{"formula": "CoC6N6H8O2", "sg": "C2/m", "case": "neutral H vacancy (site 2 of 3), calculated in a cell of 46 atoms", "xc": "r²SCAN+rVV10", "total spin moment m_s of the cell [μB]": 7, "highest spin moment of any atom [μB]": 2.874}
{"formula": "Zn2Ba3P4", "sg": "C2/m", "case": "(010) facet, thickness t = 4.3 Å", "xc": "r²SCAN+D3(BJ)-ATM", "E_surf [J m-2]": 0.80}
{"formula": "NbTiPb2O6", "sg": "P4/mmm", "case": "Hf-on-Ti substitution, 1 in every 4 substituted", "xc": "PBEsol+DMFT", "largest long-lived d-shell local moment in the paramagnetic state [μB]": 0.226, "instantaneous d-shell moment (maximum over sites) [μB]": 1.475}
{"formula": "Ni2CoMoSi5", "sg": "Imm2", "case": "(010) facet, thickness t = 3.8 Å", "xc": "r²SCAN+rVV10", "DOS within ~0.2 eV of E_F [states/eV per atom]": 0.696}
{"formula": "Sc6S5", "sg": "C2/m", "xc": "PET-OMAD-S (machine-learned potential)", "remark": "without LO-TO splitting", "highest Γ-point phonon frequency [cm⁻¹]": 370}
{"formula": "Al3Ga5N6P2", "sg": "Cm", "case": "B-on-Al substitution (site 3 of 3), 1 in every 6 substituted", "xc": "DFT-PBEsol", "substitution energy [eV]": 2.22}
{"formula": "Ag3ZnIn3", "sg": "P63/mmc", "case": "(0001) surface, 11.1 Å film", "xc": "DFT-r2SCAN", "electron work function [eV]": 4.17}
{"formula": "CrLaP2O8", "sg": "P-3", "case": "Sn-on-P substitution, 1 in every 6 substituted", "xc": "WC", "remark": "doubtful: it includes the strain energy of another functional's geometry", "substitution energy [eV]": 5.55}
{"formula": "Cu2Ni3Co", "sg": "P3m1", "case": "(11-20) facet, thickness t = 4.9 Å", "xc": "r²SCAN+rVV10", "remark": "doubtful: it includes the strain energy of another functional's geometry", "E_surf [J m-2]": 2.61}
{"formula": "CdBe2Se3", "sg": "Fdd2", "case": "(010) facet, thickness t = 17.4 Å", "xc": "DFT-HSE06", "E_surf [J m-2]": 0.35}
{"formula": "CoNb3Hf3Sb2", "sg": "P-62m", "xc": "DFT-PBEsol", "mean atomic volume [Å³/atom]": 18.7}
{"formula": "Ga2RuCa", "sg": "R-3m", "xc": "DFT-r2SCAN", "DOS within ~0.2 eV of E_F [states/eV per atom]": 0.408, "Fermi velocity averaged over the Fermi surface [10⁵ m/s]": 5.983}